Simulation summary

trigonal Sr2H3Br [No. 164] by DFT-HSE06 -> heat of formation -1.07 eV per atom